At the HSE06 level, a slab model of the (100) surface of LaAu<sub>3</sub>Al<sub>3</sub> (about 9 Å thick (on the ordered crystal's own axes), with In for the outermost Al) shows a near-Fermi-level density of states (DOS, window half-width ≈ 0.2 eV) of 0.459 states/eV per atom. According to PBEsol, Ga<sub>3</sub>Al<sub>5</sub>N<sub>7</sub>P (P3m1, trigonal) has a unit-cell parameter a of 3.202 Å and a c of 21.19 Å. According to MACE-MPA-0 (machine-learned potential), Ta<sub>5</sub>Ru<sub>3</sub> (P4/mmm, tetragonal) has a ΔE<sub>f</sub> of -0.31 eV/atom. According to LDA, a two-dimensional crystal of ordered PtS<sub>1.5</sub>Se<sub>0.5</sub> (C2/m, monoclinic) (1 layer) has a VBM depth below vacuum of 6.26 eV. At the PBEsol level, a V<sub>At</sub><sup>0</sup> center in FrAt (Pm-3m, cubic) (32-atom cell) (remark: doubtful: the moment doesn't fit the electron count, so bands are partly filled on this k-mesh) shows a calculated widest band gap in the vicinity of the Fermi level of 2.290 eV and a calculated energy gap between occupied and unoccupied states of 0.000 eV. According to r2SCAN+D4, a sheet of Ca2SCl2 (R-3m) (3 layers) has a conduction band minimum below the vacuum level of 3.18 eV. According to HSE06, Co<sub>8</sub>NiAg (P3m1, trigonal) has a ΔE<sub>f</sub> of -0.06 eV/atom. At the r2SCAN level, a VW<sub>2</sub>Ge<sub>3</sub>Si<sub>3</sub>(110) slab (I4mm, tetragonal) (6.8 Å film) shows a near-Fermi-level density of states (DOS, window half-width ≈ 0.2 eV) of 0.770 states/eV per atom. At the PBEsol level, Rb<sub>6</sub>Li<sub>2</sub>Ag<sub>4</sub>Bi<sub>3</sub>Sb (Cm, monoclinic) (remark: doubtful: the cell and its end members may not have kept one structure) shows a mixing enthalpy with respect to Pm Rb<sub>3</sub>LiAg<sub>2</sub>Bi<sub>2</sub> and Pm Rb<sub>3</sub>LiAg<sub>2</sub>Sb<sub>2</sub> of -0.432 meV/atom. At the PET-MAD-S 1.6 (machine-learned potential) level, a Ca<sub>Cu</sub> center (site 2 of 2) in Cu<sub>2</sub>ZnGeTe<sub>4</sub> (I-4, tetragonal) (1 in 8) shows a substitution energy E<sub>sub</sub> of -1.99 eV. At the SG4 level, AgNiS<sub>2</sub> (P6<sub>3</sub>/mmc, hexagonal) shows a calculated VBM–CBM gap of 0.00 eV. According to vdW-DF3-opt2, the (110) surface of CuBi3O6 (P2/m) (9.5 Å film) has a conduction band minimum below the vacuum level of 5.14 eV.